{"compound": "Gd2Ti2O5Te2", "space_group": "I4/mmm", "method": "r²SCAN+rVV10", "electric field gradient V_zz at Gd [×10²¹ V/m²]": 8.21, "Gd quadrupolar asymmetry parameter η_Q": 0.00, "magnitude of e²qQ/h at the Gd site [MHz]": 252, "highest NQR transition frequency for Gd [MHz]": 126, "electric field gradient V_zz at Ti [×10²¹ V/m²]": 2.60, "Ti quadrupolar asymmetry parameter η_Q": 0.00}
{"compound": "Tb2Mg", "space_group": "I4/mmm", "method": "DFT (r2SCAN)", "electric field gradient V_zz at Mg [×10²¹ V/m²]": -0.08, "Mg quadrupolar asymmetry parameter η_Q": 0.00, "magnitude of e²qQ/h at the Mg site [MHz]": 0.401, "highest NQR transition frequency for Mg [MHz]": 0.120}
{"compound": "Sc6BiP2Te3", "space_group": "C2/m", "method": "DFT (r2SCAN)", "wavelength of the reflectance dip [nm]": 450, "minimum reflectance of the dip [%]": 33}
{"compound": "Pd2Sb", "space_group": "Cmc21", "method": "DFT (r2SCAN)", "450 nm reflectance [%]": 52, "550 nm reflectance [%]": 56, "633 nm reflectance [%]": 61, "650 nm reflectance [%]": 62}